Crystal  Symmetry  System  Functional  MFA antiferromagnetic transition temperature T_N by energy-mapping analysis [K]  Weiss constant from a fit to ordered spin states [K]  Magnon bandwidth from energy mapping [meV]  Magnon velocity v_m by energy-mapping analysis [km/s]
molybdenum trichloride  Fddd  transition: Néel  r2SCAN+U+rVV10 fit to orders  105  -100  19  7.3